Simulation summary

With PBE0-D3(BJ)//ωB97X-D3(BJ), we obtain for the dissociative (e,2e) reaction of gas-phase InH(NH<sub>3</sub>) leading to neutral In(NH<sub>3</sub>) and the H⁺ ion (remark: not checked against measurements) a reaction threshold energy from thermochemistry at 0 K of 16.09 eV.
With PBE0-D3(BJ)//ωB97X-D3(BJ), we obtain for the gas-phase dissociative ionization e⁻ + GaH3(NH3) → GaH3 + NH3⁺ + 2 e⁻ (remark: not checked against measurements) a reaction threshold energy from thermochemistry at 0 K of 10.86 eV.
Calculations on the gas-phase DEA reaction TeO(OH)<sub>2</sub> + e⁻ → Te(OH)<sub>2</sub>⁻ + O with ωB97M-V//ωB97X-D3(BJ) (remark: not checked against measurements) yield a reaction threshold energy from thermochemistry at 0 K of 3.04 eV.
With ωB97M-V//ωB97X-D3(BJ), we obtain for the gas-phase dissociative electron attachment e⁻ + SiCpH → SiH⁻ + Cp (remark: not checked against measurements) a reaction threshold energy from thermochemistry at 0 K of 2.00 eV.
With PBE0-D3(BJ)//ωB97X-D3(BJ), we obtain for the electron-induced dipolar dissociation of gaseous FNO into O⁻ and NF⁺ (remark: not checked against measurements) a reaction threshold energy from thermochemistry at 0 K of 16.62 eV.
With PBE0-D3(BJ)//ωB97X-D3(BJ), we obtain for the gas-phase dissociative ionization e⁻ + GeH2(OMe)2 → GeH2(OMe)⁺ + OCH3 + 2 e⁻ (remark: not checked against measurements) a reaction threshold energy from thermochemistry at 0 K of 10.97 eV.
Calculations on the gas-phase ion-pair formation e⁻ + CH2ClCH2Cl → CH2ClCH2⁺ (rearranged) + Cl⁻ + e⁻ (parent molecule: 1,2-dichloroethane) with B2GP-PLYP-D3(BJ)//ωB97X-D3(BJ) (remark: not checked against measurements) yield a reaction threshold energy from thermochemistry at 0 K of 7.57 eV.
Calculations on the electron-induced dipolar dissociation of gaseous ScH<sub>2</sub> into H⁻ and ScH⁺ with r²SCAN-D4//ωB97X-D3(BJ) (remark: not checked against measurements) yield a reaction threshold energy from thermochemistry at 0 K of 8.45 eV.
Calculations on the gas-phase dissociative electron attachment e⁻ + CoF2 → CoF + F⁻ with B2GP-PLYP-D3(BJ)//ωB97X-D3(BJ) (remark: not checked against measurements; a ground state's spin is unsure) yield a reaction threshold energy from thermochemistry at 0 K of 2.16 eV.
Calculations on the gas-phase electron-impact dissociative ionization BiF + e⁻ → F⁺ + Bi + 2e⁻ with B2GP-PLYP-D3(BJ)//ωB97X-D3(BJ) (remark: not checked against measurements) yield a reaction threshold energy from thermochemistry at 0 K of 21.28 eV.
With PBE0-D3(BJ)//ωB97X-D3(BJ), we obtain for the gas-phase dissociative ionization e⁻ + Ta(NEt)H3 → Ta(NEt)H2⁺ + H + 2 e⁻ (remark: not checked against measurements) a reaction threshold energy from thermochemistry at 0 K of 10.31 eV.
With ωB97M-V//ωB97X-D3(BJ), we obtain for the gas-phase dissociative electron attachment e⁻ + SiCl(OEt) → Si(OEt)⁻ + Cl (remark: not checked against measurements) a reaction threshold energy from thermochemistry at 0 K of 4.41 eV.
With B2GP-PLYP-D3(BJ)//ωB97X-D3(BJ), we obtain for the gas-phase dissociative electron attachment e⁻ + Ta(OMe)4 → Ta(OMe)3 + OCH3⁻ (remark: not checked against measurements) a reaction threshold energy from thermochemistry at 0 K of 2.33 eV.
Calculations on dissociative electron ionisation of an isolated MnBr(CO)₅ molecule giving neutral Mn(CO)₅, Br⁺ and 2 outgoing electrons with ωB97M-V//ωB97X-D3(BJ) (remark: not checked against measurements; the double hybrid and the other functionals disagree) yield a reaction threshold energy from thermochemistry at 0 K of 14.58 eV.
Calculations on the gas-phase dissociative electron attachment e⁻ + SbO2F → SbO2 + F⁻ with B2GP-PLYP-D3(BJ)//ωB97X-D3(BJ) (remark: not checked against measurements) yield a reaction threshold energy from thermochemistry at 0 K of 0.40 eV.
Calculations on the gas-phase dissociative electron attachment e⁻ + TaO(NH2) → Ta(NH2)⁻ + O with PBE0-D3(BJ)//ωB97X-D3(BJ) (remark: not checked against measurements) yield a reaction threshold energy from thermochemistry at 0 K of 7.62 eV.
Calculations on the gas-phase electron-impact dissociative ionization e + RuI(CO) → RuI⁺ + CO + 2e with B2GP-PLYP-D3(BJ)//ωB97X-D3(BJ) (remark: not checked against measurements; a ground state's spin is unsure) yield a reaction threshold energy from thermochemistry at 0 K of 9.73 eV.
With r²SCAN-D4//ωB97X-D3(BJ), we obtain for the gas-phase ion-pair formation e⁻ + TiCp(OMe)3 → TiCp(OMe)2⁺ + OCH3⁻ + e⁻ (remark: not checked against measurements) a reaction threshold energy from thermochemistry at 0 K of 8.45 eV.
Calculations on the electron-impact fragmentation of MoCl<sub>2</sub>(CO)<sub>2</sub> gas into the anion MoCl<sub>2</sub>(CO)⁻ and the cation CO⁺ with B2GP-PLYP-D3(BJ)//ωB97X-D3(BJ) (remark: not checked against measurements) yield a reaction threshold energy from thermochemistry at 0 K of 13.51 eV.
Calculations on the gas-phase dissociative electron attachment e⁻ + InMe(iBu) → InMe + iBu⁻ with PBE0-D3(BJ)//ωB97X-D3(BJ) (remark: not checked against measurements) yield a reaction threshold energy from thermochemistry at 0 K of 1.03 eV.
With r²SCAN-D4//ωB97X-D3(BJ), we obtain for ion-pair production in the gas phase (e + Ti(OH)<sub>4</sub> → Ti(OH)<sub>3</sub>⁺ + OH⁻ + e) (remark: not checked against measurements) a reaction threshold energy from thermochemistry at 0 K of 10.18 eV.
With B2GP-PLYP-D3(BJ)//ωB97X-D3(BJ), we obtain for the gas-phase dissociative electron attachment e⁻ + TiCp(NH2) → Ti(NH2)⁻ + Cp (remark: not checked against measurements) a reaction threshold energy from thermochemistry at 0 K of 3.84 eV.
With r²SCAN-D4//ωB97X-D3(BJ), we obtain for the dissociative (e,2e) reaction of gas-phase FeO(OH)<sub>2</sub> leading to neutral Fe(OH)<sub>2</sub> and the O⁺ ion (remark: not checked against measurements; the double hybrid and the other functionals disagree) a reaction threshold energy from thermochemistry at 0 K of 17.57 eV.
Calculations on the gas-phase dissociative ionization e⁻ + As(vinyl) → As + C2H3⁺ + 2 e⁻ with B2GP-PLYP-D3(BJ)//ωB97X-D3(BJ) (remark: not checked against measurements) yield a reaction threshold energy from thermochemistry at 0 K of 11.40 eV.
Calculations on the gas-phase dissociative ionization e⁻ + Pd(hfac) → Pd⁺ + hfac + 2 e⁻ (hfac: hexafluoroacetylacetonato) with PBE0-D3(BJ)//ωB97X-D3(BJ) (remark: not checked against measurements) yield a reaction threshold energy from thermochemistry at 0 K of 11.31 eV.
Calculations on the electron-induced dipolar dissociation of gaseous Se(CF<sub>3</sub>)Cl into Cl⁻ and Se(CF<sub>3</sub>)⁺ with r²SCAN-D4//ωB97X-D3(BJ) (remark: not checked against measurements) yield a reaction threshold energy from thermochemistry at 0 K of 8.94 eV.
Calculations on the La⁺ + Cl⁻ ion-pair channel in gas-phase electron–LaCl collisions with B2GP-PLYP-D3(BJ)//ωB97X-D3(BJ) (remark: not checked against measurements; a ground state's spin is unsure; an atom's spin-orbit lowering may be too small) yield a reaction threshold energy from thermochemistry at 0 K of 7.25 eV.
With CCSD(T)//ωB97X-D3(BJ), we obtain for dissociative electron attachment to gas-phase BrCl yielding Cl⁻ and Br (remark: not checked against measurements) a reaction threshold energy from thermochemistry at 0 K of -1.41 eV.
Calculations on the gas-phase dissociative electron attachment e⁻ + Hf(NMe2)(OH)3 → Hf(NMe2)(OH)2 + OH⁻ with r²SCAN-D4//ωB97X-D3(BJ) (remark: not checked against measurements) yield a reaction threshold energy from thermochemistry at 0 K of 3.85 eV.
Calculations on the gas-phase dissociative ionization e⁻ + GeH2Cl2 → GeH2Cl⁺ + Cl + 2 e⁻ with ωB97M-V//ωB97X-D3(BJ) (remark: not checked against measurements) yield a reaction threshold energy from thermochemistry at 0 K of 12.01 eV.
Calculations on the gas-phase dissociative ionization e⁻ + BCl3(AsH3) → BCl3⁺ + AsH3 + 2 e⁻ with PBE0-D3(BJ)//ωB97X-D3(BJ) (remark: not checked against measurements) yield a reaction threshold energy from thermochemistry at 0 K of 11.29 eV.
With CCSD(T)//ωB97X-D3(BJ), we obtain for the gas-phase dissociative electron attachment e⁻ + P(OH)3 → P(OH)2⁻ (as loosely held pieces) + OH (remark: not checked against measurements; a ground state's spin is unsure) a reaction threshold energy from thermochemistry at 0 K of 3.84 eV.